Simulation summary

1. Sr2HfPbSe6 in No. 99: r2SCAN meta-GGA crystal density 5.572 g/cm^3, nearest-neighbor distance averaged over all atoms 2.768 Å, unit-cell edge length a 5.299 Å, unit-cell parameter c 10.98 Å, average Pb-site bond length (6 nearest neighbors) 2.774 Å
2. Mg2Y6N in No. 225, -1.6% biaxial strain parallel to (001): r2SCAN meta-GGA crystal density 4.173 g/cm^3, nearest-neighbor distance averaged over all atoms 2.622 Å, minimum distance from Y to its nearest neighbors 2.379 Å, longest Y–X distance (X = first-shell neighbor) 2.410 Å, strain perpendicular to the (001) plane 1.248 %
3. Co2Se in Cmcm: rev-vdW-DF2 crystal density 7.177 g/cm^3, nearest-neighbor distance averaged over all atoms 2.354 Å, unit-cell edge length a 3.506 Å, unit-cell parameter b 14.63 Å, unit-cell parameter c 3.551 Å, average Se-site bond length (4 nearest neighbors) 2.355 Å
4. Mg2GeSn3O6 in No. 8: HSE06 hybrid DFT crystal density 4.565 g/cm^3, nearest-neighbor distance averaged over all atoms 2.063 Å, unit-cell edge length a 15.85 Å, unit-cell parameter b 5.326 Å, unit-cell parameter c 5.254 Å, lattice angle β of the conventional cell 109.9 degrees
5. Cr3Si-type Mo3Si, [001] axis strained uniaxially by -3%: r2SCAN meta-GGA crystal density 9.119 g/cm^3, nearest-neighbor distance averaged over all atoms 2.490 Å, minimum distance from Mo to its nearest neighbors 2.372 Å, longest Mo–X distance (X = first-shell neighbor) 2.997 Å, average transverse strain 0.719 %; vs experiment: unstrained Mo3Si (cubic, Pm-3n): density 8.94 g/cm³
6. CoZrF6 in I4/m: r2SCAN meta-GGA crystal density 3.454 g/cm^3, nearest-neighbor distance averaged over all atoms 1.995 Å, unit-cell edge length a 5.588 Å, unit-cell parameter c 8.133 Å, average Co-site bond length (6 nearest neighbors) 2.015 Å
7. Sc2AuAg in Pmma: r2SCAN meta-GGA crystal density 8.038 g/cm^3, nearest-neighbor distance averaged over all atoms 2.814 Å, unit-cell edge length a 5.115 Å, unit-cell parameter b 5.101 Å, unit-cell parameter c 6.251 Å, average Sc-site bond length (14 nearest neighbors) 3.233 Å
8. AlB4P5 in No. 44: r2SCAN meta-GGA crystal density 2.832 g/cm^3, nearest-neighbor distance averaged over all atoms 2.010 Å, unit-cell edge length a 3.310 Å, unit-cell parameter b 16.81 Å, unit-cell parameter c 4.745 Å, P-site bond distance averaged over the first neighbor shell 1.999 Å
9. Mn4Co2PdNi in No. 38: DFT (PBEsol) crystal density 8.505 g/cm^3, nearest-neighbor distance averaged over all atoms 2.483 Å, unit-cell edge length a 4.085 Å, unit-cell parameter b 5.846 Å, unit-cell parameter c 8.221 Å
10. Na3CaYTe4 in No. 215: DFT (PBEsol) crystal density 3.492 g/cm^3, nearest-neighbor distance averaged over all atoms 2.995 Å, unit-cell edge length a 6.958 Å, average Te-site bond length (5 nearest neighbors) 3.024 Å
11. CuZn7 in No. 225: r2SCAN meta-GGA crystal density 7.875 g/cm^3, nearest-neighbor distance averaged over all atoms 2.688 Å, unit-cell edge length a 7.604 Å, average Cu-site bond length (12 nearest neighbors) 2.688 Å
12. CoTiF6 in No. 225: DFT (PBEsol) crystal density 3.201 g/cm^3, nearest-neighbor distance averaged over all atoms 1.889 Å, unit-cell edge length a 7.709 Å, average Co-site bond length (6 nearest neighbors) 1.978 Å
13. Co6InGa3Al2 in No. 8: DFT (PBEsol) crystal density 8.476 g/cm^3, nearest-neighbor distance averaged over all atoms 2.452 Å, unit-cell edge length a 8.141 Å, unit-cell parameter b 5.774 Å, unit-cell parameter c 6.422 Å, lattice angle β of the conventional cell 108.3 degrees
14. AgCS3 in No. 167: r2SCAN meta-GGA crystal density 3.755 g/cm^3, nearest-neighbor distance averaged over all atoms 1.885 Å, unit-cell edge length a 5.868 Å, unit-cell parameter c 19.22 Å, S-site bond distance averaged over the first neighbor shell 1.696 Å
15. Rb2CuNiCl6 in No. 164: r2SCAN meta-GGA crystal density 3.392 g/cm^3, nearest-neighbor distance averaged over all atoms 2.622 Å, unit-cell edge length a 6.960 Å, unit-cell parameter c 5.903 Å, average Ni-site bond length (6 nearest neighbors) 2.404 Å
16. TiRu2Al5 in No. 47: r2SCAN meta-GGA crystal density 5.593 g/cm^3, nearest-neighbor distance averaged over all atoms 2.630 Å, unit-cell edge length a 4.260 Å, unit-cell parameter b 4.306 Å, unit-cell parameter c 6.230 Å, average Ru-site bond length (12 nearest neighbors) 2.775 Å
17. MgZnO2 in Pmmn: r2SCAN meta-GGA crystal density 5.310 g/cm^3, nearest-neighbor distance averaged over all atoms 2.100 Å, unit-cell edge length a 3.003 Å, unit-cell parameter b 4.232 Å, unit-cell parameter c 5.988 Å, average Zn-site bond length (6 nearest neighbors) 2.136 Å
18. Fe3IrSi4 in No. 146: DFT (PBEsol) crystal density 8.584 g/cm^3, nearest-neighbor distance averaged over all atoms 2.290 Å, unit-cell edge length a 6.358 Å, unit-cell parameter c 7.825 Å, average Ir-site bond length (13 nearest neighbors) 2.599 Å
19. YHf4Ni5 in P4/mmm: r2SCAN meta-GGA crystal density 11.11 g/cm^3, nearest-neighbor distance averaged over all atoms 2.719 Å, unit-cell edge length a 3.190 Å, unit-cell parameter c 16.11 Å, Ni-site bond distance averaged over the first neighbor shell 2.869 Å
20. Li2N2C2SO in No. 6: rev-vdW-DF2 crystal density 1.575 g/cm^3, nearest-neighbor distance averaged over all atoms 1.451 Å, unit-cell edge length a 4.027 Å, unit-cell parameter b 5.855 Å, unit-cell parameter c 5.310 Å, lattice angle β of the conventional cell 106.3 degrees
21. Pt5Cu3 in P4/mmm: r2SCAN meta-GGA crystal density 17.38 g/cm^3, nearest-neighbor distance averaged over all atoms 2.641 Å, unit-cell edge length a 2.740 Å, unit-cell parameter c 14.83 Å, average Pt-site bond length (12 nearest neighbors) 2.719 Å
22. Sr2ZrTaO6 in No. 225: r2SCAN meta-GGA crystal density 6.597 g/cm^3, nearest-neighbor distance averaged over all atoms 2.187 Å, unit-cell edge length a 8.179 Å, average Ta-site bond length (6 nearest neighbors) 2.000 Å
23. Cs3RbOI2 in No. 71: HSE06 hybrid DFT crystal density 3.858 g/cm^3, nearest-neighbor distance averaged over all atoms 3.148 Å, unit-cell edge length a 5.736 Å, unit-cell parameter b 5.908 Å, unit-cell parameter c 19.15 Å, average I-site bond length (9 nearest neighbors) 4.046 Å
24. AuC2N3 in No. 63: r2SCAN+D3(BJ) crystal density 5.308 g/cm^3, nearest-neighbor distance averaged over all atoms 1.314 Å, unit-cell edge length a 3.385 Å, unit-cell parameter b 5.824 Å, unit-cell parameter c 16.69 Å, average Au-site bond length (2 nearest neighbors) 1.957 Å